First-principles data

Compound & Method & Remark & Result \\
\hline
a-Ge0.44S0.3Sb0.26 & r2SCAN with HSE06's shift & a learned potential made the glass; this method failed a lab check: Tauc gap, between like materials & calculated Tauc bandgap E_g 0.438 eV \\
a-Te0.45Si0.25Se0.25Ge0.05 & r2SCAN with HSE06's shift & a learned potential made the glass; this method failed a lab check: Tauc gap, between like materials & calculated Tauc bandgap E_g 1.02 eV \\
a-Bi0.5Ta0.34Zr0.16O1.92 & r2SCAN with HSE06's shift & a learned potential made the glass & calculated Tauc bandgap E_g 3.62 eV; index of refraction at 633 nm 2.271 \\
amorphous Nb50Zr50 oxide & r2SCAN with HSE06's shift & a learned potential made the glass & calculated Tauc bandgap E_g 4.34 eV; index of refraction at 633 nm 2.200 \\
amorphous Si oxynitride with 58% N & r2SCAN with HSE06's shift & a learned potential made the glass & calculated Tauc bandgap E_g 5.07 eV; index of refraction at 633 nm 1.831 \\
a-Si0.5K0.3Ge0.2O1.55 & r2SCAN with HSE06's shift & a learned potential made the glass & calculated Tauc bandgap E_g 5.35 eV; index of refraction at 633 nm 1.505 \\
a-Si0.51B0.49O1.75 & r2SCAN with HSE06's shift & a learned potential made the glass & calculated Tauc bandgap E_g 8.12 eV; index of refraction at 633 nm 1.459 \\
a-Ga0.51Si0.29W0.2O1.94 & r2SCAN with HSE06's shift & a learned potential made the glass & calculated Tauc bandgap E_g 4.59 eV; index of refraction at 633 nm 1.700 \\
a-Sb0.37Te0.31Si0.19As0.13 & r2SCAN with HSE06's shift & a learned potential made the glass; this method failed a lab check: Tauc gap, between like materials & calculated Tauc bandgap E_g 0.533 eV \\
a-Hf0.4Ta0.29Nb0.16Zr0.15O2.23 & r2SCAN with HSE06's shift & a learned potential made the glass & calculated Tauc bandgap E_g 4.59 eV; index of refraction at 633 nm 2.107 \\
amorphous silicon boron magnesium aluminum oxynitride (B/(Si+B+Mg+Al) = 0.22, Mg/(Si+B+Mg+Al) = 0.18, Al/(Si+B+Mg+Al) = 0.1, N/(N+O) = 0.2) & r2SCAN with HSE06's shift & a learned potential made the glass & calculated Tauc bandgap E_g 5.34 eV; index of refraction at 633 nm 1.633 \\
amorphous Zr50Bi27Ti23 oxide & r2SCAN with HSE06's shift & a learned potential made the glass & calculated Tauc bandgap E_g 3.87 eV; index of refraction at 633 nm 2.313 \\
amorphous hafnium scandium silicon oxynitride (Sc/(Hf+Sc+Si) = 0.2, Si/(Hf+Sc+Si) = 0.05, N/(N+O) = 0.5) & r2SCAN with HSE06's shift & a learned potential made the glass & calculated Tauc bandgap E_g 3.37 eV; index of refraction at 633 nm 2.435 \\
amorphous hafnium lutetium aluminum oxynitride (Lu/(Hf+Lu+Al) = 0.38, Al/(Hf+Lu+Al) = 0.12, N/(N+O) = 0.5) & r2SCAN with HSE06's shift & a learned potential made the glass & calculated Tauc bandgap E_g 3.23 eV; index of refraction at 633 nm 2.358 \\
a-Al0.69Zn0.31O1.34 & r2SCAN with HSE06's shift & a learned potential made the glass & calculated Tauc bandgap E_g 4.18 eV; index of refraction at 633 nm 1.744 \\
amorphous Sb33As18Se49 & r2SCAN with HSE06's shift & a learned potential made the glass; this method failed a lab check: Tauc gap, between like materials & calculated Tauc bandgap E_g 1.11 eV \\
a-Te0.39Se0.35P0.15Ge0.11 & r2SCAN with HSE06's shift & a learned potential made the glass; this method failed a lab check: Tauc gap, between like materials & calculated Tauc bandgap E_g 0.927 eV \\
a-Si0.53Y0.3Al0.17O1.77 & r2SCAN with HSE06's shift & a learned potential made the glass & calculated Tauc bandgap E_g 6.39 eV; index of refraction at 633 nm 1.663 \\